Mg2SeI2 in R-3m, sheet, 1 layer
functional: HSE06+D3
ionization energy: 6.8 eV

BiSbSe2Te in P21/m, ultrathin sheet, 1 layer
functional: LAK
ionization energy: 5.8 eV

MgLa2O4(110) surface in Cmce, 10.0 Å film
functional: WC
ionization energy: 4.6 eV

NaBeP(11-20) surface in P-6m2, 9.1 Å film
functional: GGA-PBEsol
ionization energy: 4.0 eV

FrAlPo2(100) surface in C2/c, 11.2 Å film
functional: HSE06 hybrid DFT
ionization energy: 4.6 eV

Mg2TaN3, (100)-cut slab, about 10 Å thick ({11-20} on the underlying hexagonal axes), with Cd for the outermost Mg
functional: HISS
ionization energy: 5.9 eV

RbAgS3, (001)-cut slab, about 10 Å thick (on the ordered crystal's own axes)
functional: GGA-PBEsol
ionization energy: 4.6 eV

Bi5SbS2Te7 in Cm, ultrathin sheet, 1 layer
functional: HSE06+D3(BJ)
ionization energy: 5.8 eV

K5H4F(100) surface in Immm, 7.8 Å film
functional: GGA-PBEsol
ionization energy: 3.4 eV

HgZnSSe in Pm, (010) surface, 14.1 Å film
functional: r2SCAN meta-GGA
ionization energy: 5.8 eV

Ga5PSb4 in Imm2, (100) surface, 8.5 Å film
functional: DFT-LDA
ionization energy: 4.9 eV

Na2LiCoH6(110) surface in Fm-3m, 4.9 Å film
functional: DFT-LDA
ionization energy: 4.1 eV